First-principles data

Crystal, System, Method, Remark, Ga 2p binding energy relative to the average for gallium in the defect-free film [eV]
amorphous In-Ga oxide (In:Ga = 1:1), "Ga atom (with a share of the trapped electrons; neighbours O at 1.85, 1.87 and 1.94 Å; nearest metal Ga at 2.45 Å; 1.4 Å from the defect) at an O vacancy (charge 0; the missing O was bonded to 3 Ga; nearest metals Ga at 1.4 Å, Ga at 1.9 Å, Ga at 2.3 Å, In at 3.4 Å and Ga at 3.7 Å)", HSE06 ΔSCF on r2SCAN geometries, not checked against measurements; a learned potential made the glass, -0.84
amorphous Ga2O3, "Ga atom (with a share of the trapped electrons; neighbours O at 1.91, 2.03, 2.05 and 2.19 Å; nearest metal Ga at 2.51 Å; 1.6 Å from the defect) at an O vacancy (charge 0; the missing O was bonded to 3 Ga; nearest metals Ga at 1.6 Å, Ga at 1.6 Å, Ga at 2.7 Å, Ga at 3.1 Å and Ga at 3.6 Å)", r2SCAN ΔSCF, not checked against measurements; a learned potential made the glass, -0.37